Computed values

| Compound | System | Theory | Remark | ²⁹Si isotropic hyperfine coupling constant [MHz] | Anisotropic ²⁹Si hyperfine constant b (A∥ = a + 2b) [MHz] |
|---|---|---|---|---|---|
| diamond cubic Si | complex of a substitutional Al impurity and Fe at an interstitial site, charge +1, spin 2, about Cs symmetry, nucleus: Si with 3 Si at 2.35 to 2.40 Å, 1 Al at 2.51 Å and 1 Fe at 2.61 Å, 2.61 Å from the atom with the most spin, mean of 2 alike | hybrid DFT (HSE06) | the isotropic part lacks core polarization | -10.5 | -3.31 |